Calculated properties

Calculations on the dissociative (e,2e) ionization of gas-phase RuH2(PF3)3 to PF3⁺ and neutral RuH2(PF3)2 with r²SCAN-D4//ωB97X-D3(BJ) (remark: not checked against measurements) yield a thermochemical threshold energy at 0 K of 12.96 eV.
With r²SCAN molecular dynamics, we obtain for the recoil ejection of WCl from the surface of initially adsorbate-free W(110) slab with Cl added at an areal density of 4.7 nm⁻² (kick along the outward normal to the group WCl as a whole with ligands that it shared with its neighbours, which has 10 W-W, 1 W-Cl and 2 Cl-W bonds to the surface and whose W lies 1.83 Å below the highest atom, 0.85 nm² cell at 0 K, one trajectory after a recoil of 13.84 eV) a rise of the WCl (at 15.72 fs) of 0.540 Å, a rise of the WCl (at 32.84 fs) of 1.06 Å, a rise of the WCl (at 52 fs) of 1.58 Å, a rise of the WCl (at 69.56 fs) of 2.00 Å, a rise of the WCl (at 95.32 fs) of 2.54 Å and a rise of the WCl (at 124.28 fs) of 3.05 Å.